Computed values

Compound  Symmetry  System  Theory  Remark  Result
Li₂TaNbO₆  Pmm2  -  GGA-PBEsol  -  theoretical widest band gap in the vicinity of the Fermi level 1.890 eV; theoretical energy gap between occupied and unoccupied states 1.890 eV
Ti₃SiC  -  (001) film, about 12 Å thick (on the ordered crystal's own axes)  optB88-vdW  -  theoretical electronic band gap 0.00 eV
MnIrCoAl  F4̄3m  -  PBEsol+SOC  -  N(E) within ~0.2 eV of EF 0.552 states/eV per atom; maximum local spin moment 2.888 μ_B; largest absolute orbital contribution to an atom's magnetic moment 0.084 μ_B
(0 1 0) SrAgAl₂Si surface  Imm2  6.6 Å film  r²SCAN  -  γ_surf 0.95 J/m^2
ScRhIn₅  P4/mmm  Nb-on-Sc substitution, 1 in 4  r²SCAN  -  substitutional energy 2.15 eV
Ni₂Fe₂Co₃  Cm  -  TM  -  theoretical electronic band gap 0.00 eV
CuF₃  R3̄c  Au-on-Cu substitution, 1 in 8  GGA-PBEsol  -  substitutional energy 1.13 eV
Cs₂GeP₂  Ibam  neutral O interstitial, 30-atom cell  TASK  -  theoretical widest band gap in the vicinity of the Fermi level 2.168 eV; theoretical energy gap between occupied and unoccupied states 2.168 eV
Ta4Nb  I4/m  neutral Ta vacancy, 25-atom cell  HSE12s  -  N(E) within ~0.4 eV of EF 1.122 states/eV per atom
La₂Ni₃AgSi₄  P4̄m2  neutral Ag on the La site, 30-atom cell, from the pure elements  LDA  doubtful: it includes the strain energy of another functional's geometry  formation energy E_f 4.33 eV
Ta₁₆V₂N₉  Cm  far pair  BEEF-vdW  -  N(E) within ~0.4 eV of EF 0.422 states/eV per atom
RbTbS₂  R3̄m  neutral vacancy on the Tb sublattice, 28-atom cell  GGA-PBEsol  -  mean outward relaxation of the nearest neighbours around the defect 0.276 Å; largest displacement magnitude among host-lattice atoms 0.303 Å
2H-TaSe₂  -  Cu-on-Ta substitution, 1 in 8  rVV10  -  substitutional energy 2.61 eV
HfWTi₂O₈  C2  neutral Hf on the Ti site, 36-atom cell  r²SCAN+D3(BJ)  -  N(E) within ~0.4 eV of EF 0.299 states/eV per atom; spin polarization ratio near the Fermi energy 84.45 %; net magnetic moment of the simulation cell (spin only) 5.959 μ_B; maximum local spin moment 0.761 μ_B
AlGaGe₂S₆  P312  -  r²SCAN+D3(BJ)  -  directionally averaged hole effective mass (harmonic mean) 1.038 m0; median optical transition energy 5.828 eV; ΔE_mix vs. P3̄1m AlGeS₃ and P3̄1m GaGeS₃ 0.826 meV atom⁻¹
Sr₄Hf₃TiO₁₂  P1̄  As-on-O substitution (site 5 of 6), 1 in 24  N12  doubtful: it includes the strain energy of another functional's geometry  substitutional energy 8.46 eV
Si₂N₂O  Cmc2₁  W-on-Si substitution, 1 in 24  GGA-PBEsol  doubtful: two programs disagree under PBEsol  maximum local spin moment 0.812 μ_B
LaAl3S6  R3  -  OFR2  -  effective mass of electrons 0.34 m0
(1 0 0) ordered InP₀.₂₅As₀.₇₅ surface  Pmn2₁  8.5 Å film  GGA-PBEsol  -  ionisation energy 4.98 eV
MgPbSn4Se6  P2/m  neutral Se vacancy (site 2 of 4), 24-atom cell  vdW-DF2  -  theoretical widest band gap in the vicinity of the Fermi level 0.259 eV; theoretical energy gap between occupied and unoccupied states 0.259 eV
CaCoPdGe2  I-4m2  neutral Ge-on-Pd antisite, 25-atom cell, from the pure elements  HSE  doubtful: it includes the strain energy of another functional's geometry  formation energy E_f 1.54 eV
SrAuAg  Pnma  -  HISS  -  N(E) within ~0.4 eV of EF 0.289 states/eV per atom
CeCoSi2  Cmcm  Al substituting for Si (3-fold site), 1 in 16  GGA-PBEsol  doubtful: two programs disagree under PBEsol  N(E) within ~0.4 eV of EF 1.445 states/eV per atom
delafossite CuAlO2  R-3m  Co substituting for Al, 1 in 16  GGA-PBEsol  -  substitutional energy 4.74 eV
(0 1 0) double perovskite Sr₂InReO₆ surface  -  8.6 Å film  HSE  -  theoretical electronic band gap 1.56 eV
Y₃LuW₄N₁₂  C2  -  HSE  -  theoretical electronic band gap 3.32 eV
Ir₇Pt  Fm3̄m  neutral Ir on the Pt site, 32-atom cell, Ir-rich  PET-OMAD-S (machine-learned potential)  -  formation energy E_f -0.13 eV
CaAu10Ag2  P-1  neutral Ag vacancy, 26-atom cell  r²SCAN  -  mean outward relaxation of the nearest neighbours around the defect -0.105 Å; largest displacement magnitude among host-lattice atoms 0.225 Å
Hf₄ZrS₅Se₅  Cm  sheet, 1 layer  HSE06+D3  -  average nearest-neighbor distance 2.578 Å; thickness between the outermost atoms 3.030 Å; unit cell dimension a 3.691 Å; unit-cell edge length b 31.94 Å
Ga₃AlAs₃Sb  R3m  -  HSE  -  unit cell dimension a 4.091 Å; c-axis length 40.15 Å; volumetric mass density 4.989 g/cc; average nearest-neighbor distance 2.476 Å; closest atom–atom distance 2.448 Å
(1 0 0) Ti₂PtNi₂ surface  P4/mbm  13.4 Å film  HSE  doubtful: it includes the strain energy of another functional's geometry  γ_surf 2.45 J/m^2
(1 1 0) Sc₅Sb₄S surface  I4/mmm  8.6 Å film  r²SCAN+SOC  -  N(E) within ~0.2 eV of EF 0.314 states/eV per atom